Calculated properties

Formula	Space group	Theory	Result
RbNaCdTe2	I-4m2	r²SCAN+rVV10 shifted to the HSE06 gap	ordinary refractive index at 589 nm 2.69; refractive index for 589 nm light polarised parallel to the c-axis 2.84
Ti5PdZn4	Pmmm	DFT-r2SCAN	volume per atom 15.4 Å3/atom